First-principles data

Formula	System	Method	Remark	Re 4f core-level binding energy shift relative to substitutional Re on the Si site in charge state -1 [eV]
silicon	Re interstitial, charge +1, atom: Re with 10 Si at 2.43 to 2.74 Å, part of the defect	PBEsol ΔSCF on r2SCAN geometries	such values missed their lab check, which had only other elements; one k-point can split like atoms by about 0.3 eV; the frozen core may make Re's shifts too large; less sure, as charge may have moved towards the hole	1.76